Simulation summary

At the PBEsol ΔSCF on r²SCAN+rVV10 geometries level, a surface Ni atom (bonded to 9 Ni, and to Cl of the adsorbate; level with the adsorbate-free surface's top heavy atom; one of 3 alike) beside the adsorbed product of the step MoO2Cl2 → MoO2Cl* + Cl* on pristine nickel (111) substrate (surface coverage 1.20 nm⁻²) (remark: its lab check passed, but had no case like this; its calibration, in a metal, may not carry over; the product may have lower forms; about the mean of a spin-split line) shows an E_B(Ni 2p3/2) (E_F = 0, calibrated to one experimental line) of 851.86 eV.